Calculated properties

c-silicon, gold interstitial (Au_i), net magnetization 1 μB (q = 0), 0 μB (q = -1), metastable geometry for q = 0 | DFT-r2SCAN (remark: one charge is never the lowest (negative U); one vibration describes it poorly; from an extrapolated curve; such values missed their lab check) | Huang–Rhys factor on the q = 0 potential energy surface, starting from the q = -1 structure: 48 | Huang–Rhys factor on the q = -1 potential energy surface, starting from the q = 0 structure: 87
beta-Si3N4 in P63/m, interstitial Si, net spin 0 μB at charge 0 and 1 μB at charge -1 | DFT-HSE06 (remark: the spin is unsure; a lower electronic state was found; one vibration describes it poorly; such values missed their lab check) | Huang–Rhys factor on the q = 0 potential energy surface, starting from the q = -1 structure: 32 | effective vibrational energy ħΩ of the charge 0 state along the 0/-1 configuration coordinate: 34 meV | Huang–Rhys factor on the q = -1 potential energy surface, starting from the q = 0 structure: 45 | effective vibrational energy ħΩ of the charge -1 state along the 0/-1 configuration coordinate: 29 meV | photoluminescence linewidth at 0 K for recombination of a valence-band hole with the defect in charge state -1: 0.42 eV
w-aluminum nitride, hydrogen interstitial (H_i), net magnetization 0 μB (q = +1), 1 μB (q = 0), metastable geometry for q = +1 | DD-r²SCAN (remark: one charge is never the lowest (negative U); one vibration describes it poorly; from an extrapolated curve; such values missed their lab check) | Huang–Rhys factor on the q = 0 potential energy surface, starting from the q = +1 structure: 36
monoclinic hafnia, fluorine–hydrogen complex (F_O–H_i), O site in a shell of 3 Hf, mean radius 2.08 Å, charge states +1 and 0 with net moments of 1 μB and 0 μB respectively, the +1 state being metastable | HISS (remark: one charge is never the lowest (negative U); one vibration describes it poorly; such values missed their lab check) | Huang–Rhys factor on the q = +1 potential energy surface, starting from the q = 0 structure: 52 | effective vibrational energy ħΩ of the charge +1 state along the +1/0 configuration coordinate: 33 meV | Huang–Rhys factor on the q = 0 potential energy surface, starting from the q = +1 structure: 49 | effective vibrational energy ħΩ of the charge 0 state along the +1/0 configuration coordinate: 47 meV | free-to-bound emission linewidth at 0 K (electron capture in charge state +1): 0.67 eV